First-principles data

LaGdY10 in Cm, #8 was studied in GGA-PBEsol, where its mean Gd–neighbor distance (12 nearest neighbors) equals 3.550 Å and its mean La–neighbor distance (12 nearest neighbors) equals 3.555 Å.